Computed values

MgIn₂SnAs₄ (I4̄2m) was studied in MACE-MPA-0+D3(BJ) (machine-learned potential), where its heat of formation equals -0.22 eV atom⁻¹.